r²SCAN predicts that amorphous W₆₄B₂₀N₁₆ with one W atom replaced by V (averaged over sites) (remark: not checked against measurements; a learned potential made the glass; sites were chosen for an easy hop of the host's atom) has an attractive interaction energy with a neighbouring W vacancy (negative if repulsive) of -0.06 eV, an energy barrier for hopping into an adjacent W vacancy of 0.74 eV and a ΔEa vs W self-diffusion, vacancy hop (barrier difference − binding) of -0.08 eV.

RPBE on r²SCAN geometries predicts that Ag on W's site in amorphous W50Si20N30 (mean over sites) (remark: not checked against measurements; a learned potential made the glass; only 1 site gave a value; sites were chosen for an easy hop of the host's atom) has an attractive interaction energy with a neighbouring W vacancy (negative if repulsive) of 0.50 eV and a ΔEa vs W self-diffusion, vacancy hop (barrier difference − binding) of -2.16 eV.

RPBE on r²SCAN geometries gives W-site Mg in amorphous W₆₄B₂₀N₁₆ (averaged over sites) (remark: not checked against measurements; a learned potential made the glass; only 2 sites gave a value; sites were chosen for an easy hop of the host's atom) an attractive interaction energy with a neighbouring W vacancy (negative if repulsive) of 0.58 eV.